With BLYP, we obtain for HfMgAs (Fmmm, orthorhombic) a DOS within ~0.4 eV of E_F of 0.395 states/eV per atom.

Calculations on Bi_Te in VCu3Se2Te2 (Cmm2, orthorhombic) (1-in-8 replacement) with r2SCAN+SOC (remark: doubtful: it includes the strain energy of another functional's geometry) yield an energy of substitution of 1.70 eV.

With r2SCANh+SOC, we obtain for Hg2CdTe3 (Pm, monoclinic) a calculated maximum bandgap in the neighbourhood of the Fermi energy of 0.209 eV and a calculated HOMO-LUMO energy gap ΔE_HL of 0.209 eV.

Calculations on AlB2P2Sb (P3m1, trigonal) with PBEsol yield a G_VRH of 74.72 GPa, a Young's modulus (Voigt–Reuss–Hill average) of 181.9 GPa, a Poisson's ratio (Voigt–Reuss–Hill average) of 0.217, a v_L (polycrystal) of 7.305 km/s, an isotropic aggregate V_S of 4.391 km/s and a Θ_D (elastic) of 566.9 K.

Calculations on Bi4ScZr3Cd4 (I-42m, tetragonal) with MACE-MPA-0 (machine-learned potential) yield a bulk modulus B of 48 GPa.

With BEEF-vdW, we obtain for the (11-20) InRh2Ba surface (R-3m, rhombohedral) (t_film = 11.5 Å) a DOS within ~0.2 eV of E_F of 0.659 states/eV per atom.

Calculations on neutral V_Te (site 1 of 2) in Pb3SSeTe (P3m1, trigonal) (calculated in a cell of 36 atoms) with r2SCAN yield a calculated maximum bandgap in the neighbourhood of the Fermi energy of 0.533 eV and a calculated HOMO-LUMO energy gap ΔE_HL of 0.533 eV.

With PBEsol, we obtain for a neutral Se-on-Ge antisite in Y6Ge2As3Se (P-1) (36-atom cell) a DOS within ~0.4 eV of E_F of 0.288 states/eV per atom.

Calculations on a neutral Au-on-Pt antisite (site 2 of 3) in Mg2Pt5Au (Pbam) (32-atom cell) with r2SCAN-L yield a DOS within ~0.4 eV of E_F of 0.714 states/eV per atom.

With HSE06, we obtain for the (110) surface of Y2NiIn (P4/mmm) (12.0 Å film) a calculated bandgap of 0.00 eV.

With BEEF-vdW, we obtain for the (100) CuIr8 surface (I4/mmm, tetragonal) (t_film = 8.1 Å) an E_vac − E_F of 5.15 eV.

Calculations on Ba_Nb in Nb2Cu3O8 (P-1, triclinic) (1-in-4 replacement) with r2SCAN+D3(BJ) (remark: not the ground state) yield a net magnetic moment of the simulation cell (spin only) of 3 μ_B and a maximum local spin moment of 0.712 μ_B.

Calculations on Si_Ga in θ-Ga2Cu (P4/mmm, tetragonal) (x_Si = 12.5%) with r2SCAN yield a DOS within ~0.4 eV of E_F of 0.255 states/eV per atom.

Calculations on Ta5Bi (P2/m) with HISS yield a DOS within ~0.4 eV of E_F of 0.479 states/eV per atom.

With HSE06, we obtain for neutral V_Se (site 7 of 8) in MoWNb2Se8 (P1, triclinic) (calculated in a cell of 24 atoms) (remark: doubtful: the average over energy may be far from the value at the Fermi level itself, and can even change the other way) a DOS within ~0.4 eV of E_F of 0.189 states/eV per atom.

With PET-OMat-S (machine-learned potential), we obtain for neutral V_N in Ga4NAs3 (Amm2, orthorhombic) (32-atom supercell, referenced to the pure elements) an E_f of 1.06 eV.

Calculations on Co substituting for Zn in ZnTe (P6422) (1 in 12) with mBEEF yield a calculated maximum bandgap in the neighbourhood of the Fermi energy of 0.535 eV and a calculated HOMO-LUMO energy gap ΔE_HL of 0.535 eV. In the lab, undoped ZnTe (phase not stated) shows a band gap of 2.26 eV (300 K, direct; zincblende and wurtzite not distinguished).

With PBEsol+D3, we obtain for Lu_Ag in silver(I) carbonate (P2_1/m, monoclinic) (x_Lu = 25%) a calculated HOMO-LUMO energy gap ΔE_HL of 0.000 eV.

Calculations on HgNa2F4 (C2/m, monoclinic) with PBEsol yield an ε_s of 6.9.

With optPBE-vdW, we obtain for B substituting for Si in SiO2 (Im-3m) (1 in 8) a net magnetic moment of the simulation cell (spin only) of 1 μ_B and a maximum local spin moment of 0.188 μ_B.

With HSE12s, we obtain for a (10-10) film of Co2Ni2Cu (about 8 Å thick (on the ordered crystal's own axes), with Pt for the outermost Ni) a magnetic moment per atom of 1.21 μB/atom.

With r2SCAN+SOC, we obtain for neutral V_Ge (next to 6 Hf and 3 Ti) in TiHfGe (P31m, trigonal) (calculated in a cell of 27 atoms) a DOS within ~0.4 eV of E_F of 0.657 states/eV per atom.

With PBEsol, we obtain for In4Ag3CuTe8 (R3m, rhombohedral) a DOS within ~0.4 eV of E_F of 0.185 states/eV per atom and a mixing energy relative to CuInTe2 and AgInTe2 in the R3m structure of 0.256 meV atom⁻¹.

With SG4, we obtain for neutral V_Ca in LaCaSe2 (I4_1/amd, tetragonal) (32-atom supercell, referenced to the pure elements) (remark: doubtful: it includes the strain energy of another functional's geometry) an E_f of 2.11 eV.